Simulation summary

Calculations on monoclinic BiSbSSeTe (Pm, monoclinic) with HSE06+D3 yield an energy relative to the composition-weighted average of Sb<sub>2</sub>SSeTe and Bi<sub>2</sub>SSeTe in their Pm forms of -2.224 meV/atom.
Calculations on BiSb3S2Se2Te2 (Pm) with PBEsol+D3 (remark: doubtful: it includes the strain energy of another functional's geometry) yield an energy relative to the composition-weighted average of Sb<sub>2</sub>SSeTe and Bi<sub>2</sub>SSeTe in their Pm forms of -12.02 meV/atom.